HLE17 predicts that ordered MgS0.5Te0.5 (I-42d) has a computed bandgap energy of 3.38 eV.

hybrid DFT (HSE06) predicts that CsRbMg2SbP (P-3m1) has a computed bandgap energy of 1.15 eV.

hybrid DFT (HSE06) predicts that Cr2HgN (Pmmn) has a computed bandgap energy of 0.00 eV.

hybrid DFT (HSE06) predicts that Mn5Ga2Ge (I-4m2) (+2% biaxial strain in the (001) plane, other dimensions held) (remark: not the ground state) has a computed bandgap energy of 0.00 eV.

HSE06+D3(BJ) gives CuSbSeTe (R-3m) a computed bandgap energy of 0.86 eV.

HSE12s gives FePdAl2 (P4/mmm) a computed bandgap energy of 0.00 eV.

v2-sregTM predicts that VTe2 (Pa-3) has a computed bandgap energy of 0.25 eV.

HISS predicts that Mn3FeB3C (Pm) has a computed bandgap energy of 0.00 eV.

LDA (VWN) predicts that ceria (CeO2) (Fm-3m) has a computed bandgap energy of 1.97 eV. Experimentally, it has a band gap of 3.2 eV (bulk).

DFT (PBEsol) gives NaZrPO5 (C2/c) (biaxially strained by +3.6% in the (001) plane, cell otherwise fixed) a computed bandgap energy of 4.00 eV.

B3PW91 gives Cs2U2O7 (C2/m) ((001)-plane biaxial strain: +0.75%) a computed bandgap energy of 3.75 eV.

DFT (r2SCAN) predicts that Mg2Ge3ZnS6 (P2/m) has a computed bandgap energy of 0.00 eV.